With PBEsol ΔSCF on r²SCAN geometries, we obtain for Si on the Ga site complexed with Al on the Ga site in wurtzite GaN (charge +1, atom: N with 1 Si at 1.79 Å, 1 Al at 1.95 Å and 2 Ga at 2.02 Å, 1.8 Å from the defect) (remark: such values missed their lab check) a ΔE_B(N 1s) relative to the perfect crystal of 0.79 eV. Calculations on an N atom (bonded to 1 H at 1.01 Å and 3 Ga at 1.94 to 2.02 Å; bonded to the added H; 1.5 Å into the GaN from the interface at the Ga face (0001) of GaN) at interstitial H (charge +1; 1.3 Å into the GaN from the interface at the Ga face (0001) of GaN) in a stack of Al2O3/GaN(0001) interface with HSE06 ΔSCF (remark: atoms' shifts narrowly missed their lab check; one small model of the interface; the glass has partly ordered) yield a N 1s core-level shift relative to the mean binding energy inside defect-free GaN of 1.35 eV. Calculations on Hf on Si's site next to Mg on Si's site in beta-Si3N4 in P63/m (charge -2, atom: N with 1 Si at 1.62 Å, 1 Hf at 1.89 Å and 1 Mg at 1.93 Å, 1.9 Å from the defect) with PBEsol ΔSCF on r²SCAN geometries (remark: such values missed their lab check) yield a N 1s XPS chemical shift vs. the equivalent site in the defect-free crystal of -3.13 eV and a N 1s XPS chemical shift vs. the mean of all nitrogen sites in the defect-free crystal of -3.41 eV. With r²SCAN ΔSCF on r²SCAN+rVV10 geometries, we obtain for an N atom (in NH2; bonded to 2 H, and to Si of the surface) of reacted NH (turned into NH2 (with H from the slab, on Si)) on Si0.5Ge0.5(100)-(2×1), with one H on each dimer atom (coverage 0.82 per nm²) (remark: not checked against measurements; one random arrangement of the alloy; other products may be lower) a XPS chemical shift of N 1s vs. N bonded to 3 H in NH3(g) of -2.45 eV, a N 1s BE shift, initial-state part (reference: N bonded to 3 H in gas-phase NH3) of 0.68 eV and a final-state component ΔE_final of the N 1s shift from N bonded to 3 H in NH3 gas of -3.13 eV. Calculations on an N atom (in C8H26N4Zr; bonded to H, 2 C and Zr; donating an H bond to O; one of 2 alike) of reacted Zr(NMe2)4 (turned into C8H26N4Zr (with H2 from the slab, on O)) on hydroxylated monoclinic HfO2(001), with 7.6 bridging OH per nm² (coverage 0.95 per nm²) with r²SCAN ΔSCF on r²SCAN+rVV10 geometries (remark: not checked against measurements; other products may be lower) yield a ΔE_b(N 1s) vs. gas-phase Zr[N(CH3)2]4 (N bonded to 2 C and Zr) of 1.69 eV, a N 1s initial-state CLS (vs. N bonded to 2 C and Zr in gas-phase TDMAZr) of 2.13 eV and a final-state component of the N 1s XPS shift relative to N with 2 C and Zr neighbors in gaseous tetrakis(dimethylamido)zirconium of -0.44 eV. With PBEsol ΔSCF on r²SCAN+rVV10 geometries, we obtain for an N atom (bonded to 2 C and Ta, and to Si of the surface) of intact adsorbed Ta(NMe2)5 on bare (010) surface of NiSi (space group Pnma, b < a and b < c) (at a coverage of 0.44/nm²) (remark: not checked against measurements; the thin slab distorts; the surface is metastable, as it has a lower form; at best metastable, as a reacted form is lower) a core-level N 1s binding-energy shift (relative to N bonded to 2 C and Ta in gaseous Ta(NMe2)5, a mean over 5 such atoms, after adding the adsorbate-free surface's work function) of 1.74 eV. Calculations on an N atom (bonded to 2 C and Si, and to Zr of the surface; one of 2 alike) of intact adsorbed SiH(NMe2)3 on bare monoclinic ZrO2(-111) (coverage 0.75 per nm²) with PBEsol ΔSCF on r²SCAN+rVV10 geometries (remark: not checked against measurements) yield a chemical shift ΔE_b of the N 1s core level relative to N with 2 C and one Si as bonded neighbours in an isolated HSi(NMe2)3 molecule of -0.80 eV. With PBEsol ΔSCF on HSE06 geometries, we obtain for an N atom (bonded to 1 Al at 1.80 Å and 3 Ga at 1.90 to 1.96 Å; 1.9 Å from the defect's centre; 1.6 Å into the Al0.25Ga0.75N from the interface at the metal face (0001) of Al0.25Ga0.75N) at a Ga dangling bond (backed by three N) (charge +1; 0.7 Å into the Al0.25Ga0.75N from the interface at the metal face (0001) of Al0.25Ga0.75N) in a stack of SiO2/Al0.25Ga0.75N (polar faces) (remark: atoms' shifts narrowly missed their lab check; one small model of the interface) a N 1s core-level shift relative to the mean binding energy inside defect-free Al0.25Ga0.75N of 0.32 eV, an initial-state N 1s CLS vs. the mean line of the defect-free Al0.25Ga0.75N interior of 0.09 eV and a core-hole screening term in the nitrogen 1s photoemission shift from the mean line inside the Al0.25Ga0.75N before the defect is introduced of 0.23 eV. With r²SCAN ΔSCF on HSE06 geometries, we obtain for an N atom (bonded to 3 Si at 1.70 to 1.74 Å; 2.4 Å from the defect's centre; 2.1 Å into the amorphous Si4O5N2 from the interface) at a Si dangling bond (backed by two N and one O) with added Cl (charge 0; 2.3 Å into the amorphous Si4O5N2 from the interface) in a stack of Si(001) with an overlayer of Si4O5N2 (remark: atoms' shifts narrowly missed their lab check; one small model of the interface) a N 1s CLS vs. mean BE inside defect-free a-Si4O5N2 of -0.20 eV. With PBEsol ΔSCF on r²SCAN+rVV10 geometries, we obtain for an N atom (in C4H12N2Ti; bonded to 2 C and Ti) of the adsorbed product of the step Ti(NMe2)3* → Ti(NMe2)2* + NMe2* (earlier: Ti(NMe2)4 dissociates at its bond to NMe2) on pristine molybdenum (110) substrate (at a coverage of 0.89/nm²) (remark: not checked against measurements; the product may have lower forms; the hole is probably overscreened in this small cell) a N 1s BE shift vs. N bonded to 2 C and Ti in Ti(NMe2)4(g) (adsorbate-free surface WF added) of -0.22 eV. With PBEsol ΔSCF on r²SCAN+rVV10 geometries, we obtain for an N atom (in C8H23N4Ta; bonded to 2 C and Ta; accepting an H bond from O; one of 3 alike) of the adsorbed product of the step O-Ta(NMe2)4* + H → O-Ta(NMe2)3(NMeCH2)* + H2 (earlier: Ta(NMe2)5 binds at O-H and loses NMe2 as HNMe2) on α-cristobalite SiO2(101) with 4.9 single silanols per nm² (coverage 0.61 per nm²) (remark: not checked against measurements; the product may have lower forms) a ΔBE(N 1s) referenced to N with 2 C neighbors and one Ta neighbor in gaseous Ta(NMe2)5, 5-atom average of 0.63 eV. With PBEsol ΔSCF on r²SCAN+rVV10 geometries, we obtain for an N atom (in C8H20N2Si; bonded to 2 C and Si, and to Ru of the surface) of reacted SiH2(NEt2)2 (split into C8H20N2Si (on O and Ru) and 2 × H (on Ru)) on Ru(0001), with a quarter layer of O in hcp hollows (2×2) (coverage 0.57 per nm²) (remark: not checked against measurements; other products may be lower) a core-level N 1s binding-energy shift (relative to N bonded to 2 C and Si in gaseous SiH2(NEt2)2, after adding the adsorbate-free surface's work function) of 0.27 eV.